DFT results

crystal & system & functional & remark & result \\
\hline
an As vacancy with added H near the interface of Al2O3 on Ga-terminated GaAs(001) & 1.7 Å into the GaAs from interface 1, the upper cation-terminated (001) face of GaAs against Al2O3 & DFT-r2SCAN & one site in one model; one charge is only metastable; the passivant doesn't stay bonded at the defect; includes a wider rearrangement of the stack; its depth differs with its charge; the same calculation in HSE06 missed its lab check & ε(+4/+2) − E_VBM, GaAs -0.72 eV; ε(+3/+2) − E_VBM, GaAs -1.53 eV; ε(0/-1) − E_VBM, GaAs 1.86 eV \\
Ga_As centre near the interface of HfO2-capped GaAs(110) & at 7.3 Å into GaAs off interface 1, the GaAs (110) upper face bordering HfO2, with bonds to 4 Ga & DFT-r2SCAN & one site in one model; the same calculation in HSE06 missed its lab check & ε(0/-1) − E_VBM, GaAs 0.17 eV; ε(-1/-2) − E_VBM, GaAs 0.47 eV \\
near-interface H interstitial at coherently strained In0.5Ga0.5P on GaAs(001) & in the GaAs, 7.1 Å from interface 1, relaxed at charge +1 with bonds to 1 As + 1 Ga and at charge -1 with bonds to 1 Ga & TASK & one site in one model; the same calculation in HSE06 missed its lab check & ε(+1/-1) − E_VBM, GaAs 0.77 eV \\
As vacancy near the pseudomorphic Al0.25Ga0.75As/GaAs(001) interface & 5.0 Å deep in Al0.25Ga0.75As from interface 1, site coordinated by 1 Al and 3 Ga & TASK & one site in one model; includes a wider rearrangement of the stack; the same calculation in HSE06 missed its lab check & ε(+1/-1) − E_VBM, GaAs 0.62 eV \\